Crystal, Symmetry, Theory, Hole mass (harmonic mean over directions) [m_e]
Ba3 Hf1 O9 Ti2, "P-3m1, No. 164", DFT-LDA, 1.196